DFT results

At the PET-OMat-S (machine-learned potential) level, Co<sub>2</sub>N (dicobalt nitride) in Pnnm (sheared by +1.8% between the [010] and [100] axes) shows a minimum optical phonon frequency ω<sub>min</sub> at the Γ point (imaginary modes negative) of 110.5 1/cm.